{"compound": "tetragonal AlLa2Mg", "space_group": "P4/mmm, #123", "system": "substitutional zinc impurity at the aluminum site (Zn_Al), 1 in 8", "method": "AM05", "remark": "doubtful: it includes the strain energy of another functional's geometry", "ΔE_sub [eV]": 0.1}
{"compound": "Ir4Rh", "space_group": "I4/m", "system": "(110) surface, 12.8 Å film", "method": "optB88-vdW", "E_vac − E_F [eV]": 5.2}
{"compound": "monoclinic MnPdTe4", "space_group": "C2/m, #12", "method": "PBEsol+DMFT", "largest long-lived d-shell local moment in the paramagnetic state [Bohr magnetons]": 2.941, "maximum short-time (τ = 0) d-shell moment [Bohr magnetons]": 3.207}
{"compound": "monoclinic zinc germanium diphosphide (ZnGeP2)", "space_group": "C2, #5", "method": "r2SCAN", "direction-averaged hole mass m_h (harmonic mean) [m₀]": 0.195, "Voigt–Reuss–Hill shear modulus [GPa]": 55.11, "Hill-averaged Young's modulus [GPa]": 135.9, "ν (Hill average)": 0.233, "longitudinal acoustic velocity (polycrystalline average) [km s⁻¹]": 6.154, "v_t (polycrystal) [km s⁻¹]": 3.631, "experimental value": "ZnGeP2 (chalcopyrite, I-42d): hole mass = 0.5 m_e"}
{"compound": "CdPbO3", "space_group": "R-3", "method": "mBEEF", "calculated E_g [eV]": 0.4}
{"compound": "trigonal In3Pd2", "space_group": "P-3m1, #164", "system": "substitutional yttrium impurity at the palladium site (Y_Pd), 16.7% Y", "method": "optB88-vdW", "electronic DOS in a window of about ±0.4 eV centered on the Fermi energy [states/eV per atom]": 0.417}
{"compound": "AgZn2AlSe4", "space_group": "I-42m", "system": "Ga substituting for Al, 1 in 5", "method": "r2SCAN", "ΔE_sub [eV]": 0.8}
{"compound": "tetragonal Cl4KTl (0 0 1) surface", "space_group": "I4_1/a, #88", "system": "7.5 Å film", "method": "mBEEF", "electron affinity (EA) [eV]": 5.0}
{"compound": "tetragonal Ag4Au4Sn (1 1 0) surface", "space_group": "I4/mmm, #139", "system": "18.9 Å film", "method": "OFR2", "remark": "doubtful: it includes the strain energy of another functional's geometry", "surface energy per unit area [J/m^2]": 1.2}
{"compound": "monoclinic Pb3SSe2", "space_group": "P2_1/m, #11", "method": "TASK", "remark": "doubtful", "electron band mass [m₀]": 0.19}
{"compound": "orthorhombic Al17As9Ga9P18Pb", "space_group": "Imm2, #44", "method": "LDA", "remark": "doubtful", "highest spin magnetic moment among all atomic sites [Bohr magnetons]": 0.000}
{"compound": "tetragonal LaSiZn (1 0 0) surface", "space_group": "I-4m2, #119", "system": "4.2 Å film", "method": "PBEsol", "electron affinity (EA) [eV]": 2.9}
{"compound": "CrPd12Sn3", "space_group": "P4/mmm", "method": "r2SCAN+rVV10", "electronic DOS in a window of about ±0.4 eV centered on the Fermi energy [states/eV per atom]": 0.635, "spin polarization around the Fermi energy [%]": 30.37, "highest spin magnetic moment among all atomic sites [Bohr magnetons]": 3.490}
{"compound": "tetragonal Al4InSb5 (1 0 0) surface", "space_group": "I-4, #82", "system": "19.7 Å film", "method": "PBEsol", "ionization potential [eV]": 4.8}
{"compound": "rhombohedral trihafnium tetranitride (Hf3N4)", "space_group": "R-3m, #166", "system": "(11-20) slab, 8.5 Å film", "method": "HSE12", "calculated E_g [eV]": 2.0, "experimental value": "bulk Hf3N4 (cubic Th3P4 type, I-43d): band gap = 1.8 eV (nearly direct; spectroscopy combined with theory, soft X-ray spectroscopy)"}
{"compound": "MgZn3Se3Te", "space_group": "P3m1", "system": "(11-20) surface, 10.3 Å film", "method": "HSE06", "calculated min. direct gap [eV]": 2.573}
{"compound": "V7Rh", "space_group": "Im-3m", "system": "Au substituting for Rh, 1 in 4", "method": "PBEsol", "electronic DOS in a window of about ±0.4 eV centered on the Fermi energy [states/eV per atom]": 1.193}
{"compound": "Y4TaN5", "space_group": "I4", "system": "As substituting for N (6-fold site), 1 in 20", "method": "r2SCAN", "a-axis length [Å]": 7.584, "length of lattice vector c [Å]": 4.937, "mean distance between the dopant and its 6 nearest neighbours [Å]": 2.611, "volumetric strain based on volume per atom [%]": 3.723}
{"compound": "Ti6FeIn2", "space_group": "P-62m", "system": "neutral Ti interstitial, 27-atom cell, from the pure elements", "method": "LDA", "remark": "doubtful: it includes the strain energy of another functional's geometry", "energy of formation [eV]": 1.4}
{"compound": "CaMg2Y3", "space_group": "P4/mmm", "system": "Mn substituting for Mg, 1 in 8", "method": "SevenNet-l3i5 (machine-learned potential)", "ΔE_sub [eV]": 0.7}
{"compound": "tetragonal Au4HfMn (1 0 1) surface", "space_group": "P4/mmm, #123", "system": "9.6 Å film", "method": "MS-B86bl", "total magnetic moment per atom [μB/atom]": 0.7}
{"compound": "L12 Pt3Sn", "space_group": "Pm-3m, #221", "system": "substitutional zinc impurity at the platinum site (Zn_Pt), 1 in 24", "method": "N12", "remark": "doubtful", "ΔE_sub [eV]": 0.0}
{"compound": "monoclinic Cd2Cs2OSe2 (0 1 0) surface", "space_group": "C2/m, #12", "system": "6.5 Å film", "method": "EV93", "ionization potential [eV]": 4.0}
{"compound": "CoTe", "space_group": "P4/nmm", "system": "Ga substituting for Co, 1 in 16", "method": "PBEsol+DMFT", "largest long-lived d-shell local moment in the paramagnetic state [Bohr magnetons]": 0.327, "maximum short-time (τ = 0) d-shell moment [Bohr magnetons]": 1.453}